Crystal  Space group  System  Functional  Ideal shear stress τ_max [GPa]  Shear strain at peak stress [%]
rhombohedral Ga1 Hg1 Sb1 Te1  R3m  plane: (0 0 1), along: 1 0 0  r2SCAN+rVV10  2.0  18